Computed values

Within CCSD(T)//ωB97X-D3(BJ), electron ionization of gaseous BF(OH) with neutral loss of BF to leave OH⁺ and 2 free electrons (remark: not checked against measurements) is found to have a 0 K thermochemical threshold energy of 16.83 eV. an isolated pair of neutral Ta and W atoms (lowest electronic state found, relative to the separate atoms) was studied in scalar-relativistic r2SCAN (remark: not checked against measurements; lacks spin-orbit coupling, which matters here), where its potential energy of interaction with the atoms 1.8 Å apart equals -1.095 eV and its potential energy of interaction with the atoms 2 Å apart equals -3.464 eV.